{"compound": "indium zinc oxide (amorphous, 1 In per 2 Zn)", "system": "In atom (bonded to 4 O; to 5 O without the defect; 2.13 Å from the defect) at an O vacancy (charge 0; the missing O was bonded to 2 In and 1 Zn; nearest metals In at 1.6 Å, Zn at 1.6 Å, In at 2.1 Å, Zn at 2.9 Å and Zn at 3.2 Å)", "method": "HSE06 on r2SCAN geometries", "remark": "such values missed their lab check, which had only other elements; a learned potential made the glass", "nuclear quadrupole interaction constant C_Q(¹¹⁵In) [MHz]": 250}
{"compound": "indium zinc oxide (amorphous, 5 In per 1 Zn)", "system": "In atom (bonded to 5 O and 1 H; to 6 O without the defect; 1.94 Å from the defect) at interstitial H (charge -1; as H on metal; nearest metals In at 1.9 Å, In at 1.9 Å, In at 3.2 Å, In at 3.2 Å and In at 3.5 Å)", "method": "DFT (r2SCAN)", "remark": "such values missed their lab check, which had only other elements; a learned potential made the glass; usually not the lowest form at this charge; includes a lasting rearrangement of the glass; the sign means little, as η is near 1", "nuclear quadrupole interaction constant C_Q(¹¹⁵In) [MHz]": 244, "EFG asymmetry parameter η": 0.91}
{"compound": "amorphous phase of In-Ga-Zn-O with 4:1:1 cation stoichiometry", "system": "In atom (bonded to 5 O; to 6 O without the defect; 2.39 Å from the defect) at an O vacancy (charge 0; the missing O was bonded to 3 In and 2 Zn; nearest metals In at 1.5 Å, In at 2.3 Å, In at 2.4 Å, Zn at 2.4 Å and Zn at 2.5 Å)", "method": "HSE06 on r2SCAN geometries", "remark": "such values missed their lab check, which had only other elements; a learned potential made the glass", "nuclear quadrupole interaction constant C_Q(¹¹⁵In) [MHz]": -114}
{"compound": "amorphous In-Ga oxide (In:Ga = 3:1)", "system": "In atom (bonded to 6 O at 2.12 to 2.36 Å) (the lower in coupling of 2 such), defect-free, quenched sample 6", "method": "r2SCAN with semicore states", "remark": "such values missed their lab check, which had only other elements; a learned potential made the glass", "nuclear quadrupole interaction constant C_Q(¹¹⁵In) [MHz]": -162}